DFT results

## InO₄RhZn (Imma, orthorhombic)
r2SCAN results
hole mass (along c): 1.9 m_e
hole mass (along b): 2.2 m_e
hole mass (along a): 2.9 m_e

## C₁₂H₁₇PS₃ (P2₁, monoclinic)
r2SCAN+rVV10 results
hole mass (along b): 9.4 m_e
hole mass (along a): 20 m_e

## TlAuCl2F2 (C2/c)
r2SCAN+rVV10 results
hole mass (at 5° from [10−1]): 0.93 m_e
hole mass (along b): 1.7 m_e
hole mass (at 17° from [101]): 3.8 m_e

## KO₈V₄ (C2/m, monoclinic)
r2SCAN+U results
hole mass (along b): 2.8 m_e
hole mass (at 14° from the normal to the ab plane): 7.0 m_e
hole mass (at 14° from a): 44 m_e